Computed values

Compound & System & Method & Remark & Standard Gibbs energy difference (products − reactants) at 25 °C [kJ/mol] \\
\hline
aqueous conversion of [TiF(OH)4]⁻ (trigonal bipyramidal, singlet) to [TiOF(OH)2]⁻ (tetrahedral, singlet) & balanced by liquid water & LC-ωPBE-D3(BJ)/SMD//B3LYP-D4 with no outer waters & not checked against measurements & -20.5 \\
aqueous conversion of [Cu(C4H2O4)(H2O)3] (square pyramidal, doublet, ligand bound by 2 carboxyl O) to [Cu(C4H2O4)(H2O)5] (octahedral, doublet, ligand bound by 1 carboxyl O) & balanced by liquid water; ligand, in any protonation state: maleate & ωB97M-V/SMD//B3LYP-D4 with 12 explicit outer waters and a learned potential's vibrations & not checked against measurements; unsure by about 10 kJ/mol & 7.0 \\
aqueous conversion of [Cu(C3H4N2)(H2O)3]⁺ (roughly seesaw, singlet, ligand bound by 1 ring N, protonated at ring N) to [Cu(C3H4N2)(H2O)]⁺ (linear, singlet, ligand bound by 1 ring N, protonated at ring N) & balanced by liquid water; ligand, in any protonation state: pyrazole & ωB97M-V/SMD//B3LYP-D4 with no outer waters & not checked against measurements & -8.9 \\
aqueous conversion of [Pb(NH3)2(OH)(H2O)]⁺ (distorted seesaw, singlet) to [Pb(NH3)2(OH)]⁺ (trigonal pyramidal, singlet) & balanced by liquid water & r2SCAN-D4/SMD//B3LYP-D4 with no outer waters & not checked against measurements & -3.6 \\